Computed values

Q: What does OFR2 give for NiRuScSi₂ in I4̄m2, #119?
A: The electronic DOS in a window of about ±0.4 eV centered on the Fermi energy is 0.473 states/eV per atom.

Task: estimate the optPBE-vdW result for a neutral Rh vacancy (site 2 of 2) in IrRh2Zn in I-4m2 (32-atom cell).
Answer: electronic DOS in a window of about ±0.4 eV centered on the Fermi energy 0.931 states/eV per atom

Q: What does PBEsol give for PdAg₅Sc₂In₄ in I4mm, #107?
A: The electronic DOS in a window of about ±0.4 eV centered on the Fermi energy is 0.354 states/eV per atom and the excess enthalpy over a mechanical mixture of P4/mmm In₂ScPd₃ and P4/mmm In₂ScAg₃ is -11.97 meV per atom.

Q: What does HSE06 give for CoZrSi₂ in Immm, #71?
A: The electronic DOS in a window of about ±0.4 eV centered on the Fermi energy is 0.262 states/eV per atom.